DFT results

- Fe<sub>4</sub>Ti<sub>2</sub>O<sub>9</sub> (Cc, #9): derived from Berry phases for the Born charges (r2SCAN+U) largest principal Born charge of Ti 6.02 e
- ferropseudobrookite (FeTi<sub>2</sub>O<sub>5</sub>): derived from Berry phases for the Born charges (r2SCAN+U) largest principal Born charge of Ti 6.07 e